{"compound": "Cs₃(NH₃)₄F₃", "space_group": "I4̄3d", "method": "DFT-r2SCAN", "E_hull [meV per atom]": 0.0, "E_coh per atom [eV/atom]": 3.40, "crystallographic density Dx [g/cm³]": 3.21}
{"compound": "Pd2Au3In", "space_group": "Fddd", "method": "DFT-r2SCAN", "average partial charge on palladium by Bader partitioning [e]": -0.14, "average partial charge on gold by Bader partitioning [e]": -0.20, "average partial charge on indium by Bader partitioning [e]": 0.90}
{"compound": "C₈H₁₆N₂O₃", "space_group": "P1̄", "method": "r²SCAN with spin–orbit coupling", "spin-splitting energy ΔE (VB) [meV]": 0.00, "VB spin-splitting coefficient α [eV Å]": 0.00, "conduction-band spin splitting [meV]": 0.00, "conduction-band spin-splitting constant α [eV Å]": 0.00}
{"compound": "Ni₁₄PtCu", "space_group": "Amm2", "method": "DFT-r2SCAN", "calculated band gap [eV]": 0.00}
{"compound": "NpNi₄Au", "space_group": "F4̄3m", "method": "DFT-r2SCAN", "formation energy per atom [eV/atom]": -0.28}
{"compound": "ordered Sr₀.₅Ca₀.₅Ag", "space_group": "P4/mmm", "method": "DFT-r2SCAN", "real dielectric function ε1(633 nm)": -2.2, "imaginary permittivity ε″ at 633 nm": 9.5}
{"compound": "Mg₂RhIrO₈", "space_group": "Cmmm", "method": "DFT-r2SCAN", "calculated band gap [eV]": 0.00}
{"compound": "Sc2Pt4GaAl", "space_group": "Amm2", "method": "DFT-r2SCAN", "closest Pt–Al contact distance [angstrom]": 2.54, "closest Pt–Ga contact distance [angstrom]": 2.54, "closest Sc–Pt contact distance [angstrom]": 2.85}
{"compound": "Nd(HF)(BF₄)₂F", "space_group": "P2₁/m", "method": "DFT-r2SCAN", "C46 [GPa]": 10.1}
{"compound": "ScTa3Ru4", "space_group": "Pmmm", "method": "DFT-r2SCAN", "magnetic polarization J [T]": 0.063, "P(EF) [%]": 53}
{"compound": "CuAlCl5", "space_group": "C2/c", "method": "DFT-HSE06", "magnitude of the largest Cu magnetic moment within atomic spheres [μB]": 0.65}
{"compound": "CuPd₂F₁₁", "space_group": "Ibam", "method": "r²SCAN+rVV10", "mean atomic volume [Å³ per atom]": 14.9}
{"compound": "Zr3Te", "space_group": "P21/m", "method": "DFT-r2SCAN", "ρλ along the worst axis [×10⁻¹⁶ Ω m²]": 44.0}
{"compound": "Ca₂Cu₃AuGa₄", "space_group": "P4̄m2", "method": "DFT-r2SCAN", "DOS(EF) (with SOC) [per eV per atom]": 0.42}
{"compound": "V₂MnPd₉", "space_group": "P4/mmm", "method": "DFT-r2SCAN", "ρλ along the worst axis [×10⁻¹⁶ Ω m²]": 31.8}
{"compound": "La₆Zn₅Sb", "space_group": "Cmmm", "method": "DFT-r2SCAN", "average partial charge on lanthanum by Bader partitioning [e]": 1.17, "average partial charge on zinc by Bader partitioning [e]": -1.08, "average partial charge on antimony by Bader partitioning [e]": -1.64}
{"compound": "ZrRhP", "space_group": "Pnma", "method": "DFT-r2SCAN", "N(EF) [per eV per atom]": 0.077}
{"compound": "C₂₄H₂₆N₄O₆S₂", "space_group": "P1̄", "method": "DFT-HSE06", "calculated min. direct gap [eV]": 2.68, "bandgap calculated with spin–orbit coupling (SOC) [eV]": 2.62}
{"compound": "Ba3Ca", "space_group": "P2/m", "method": "DFT-r2SCAN", "crystallographic density Dx [g/cm³]": 3.18}
{"compound": "La₂YAu", "space_group": "P4mm", "method": "DFT-r2SCAN", "ωp [eV]": 2.96, "RMS Fermi velocity [×10⁵ m/s]": 3.40, "ρλ [×10⁻¹⁶ Ω m²]": 20.7, "lowest free-carrier plasma energy [eV]": 1.00, "maximum plasma energy ħω_p [eV]": 3.56, "electrical resistivity times electron mean free path (ρ·λ) for transport along the best axis [×10⁻¹⁶ Ω m²]": 14.6}
{"compound": "YCrIn₅", "space_group": "P4/mmm", "method": "DFT-r2SCAN", "imaginary part of the interband dielectric function at 0.5 eV": 45, "imaginary part of the interband dielectric function at 0.75 eV": 43, "imaginary part of the interband dielectric function at 1 eV": 31, "imaginary part of the interband dielectric function at 1.25 eV": 29, "imaginary part of the interband dielectric function at 1.5 eV": 28, "imaginary part of the interband dielectric function at 2 eV": 25}
{"compound": "Ti₃Nb₂", "space_group": "I4/mmm", "method": "DFT-r2SCAN", "formation energy per atom [eV/atom]": 0.08}
{"compound": "NbGaSb", "space_group": "P4/nmm", "method": "DFT-r2SCAN", "unscreened Drude plasma energy [eV]": 3.80, "minimum principal-axis bare plasma energy ħω_p,min [eV]": 2.14, "lowest-energy plasmon [eV]": 17.55, "αs (opaque sample) [%]": 52, "visible transmittance T_vis at a film thickness of 10 nm [%]": 31, "spectral width of the hyperbolic regime [eV]": 0.00}
{"compound": "NaPbBi", "space_group": "Cmc2₁", "method": "r²SCAN+rVV10", "Vzz at the Na nucleus [×10²¹ V/m²]": 0.32, "asymmetry parameter η of the Na EFG tensor": 0.10, "magnitude of the Na quadrupole coupling constant [MHz]": 0.806, "highest Na NQR frequency [MHz]": 0.404, "Vzz at the Pb nucleus [×10²¹ V/m²]": 7.25, "asymmetry parameter η of the Pb EFG tensor": 0.40}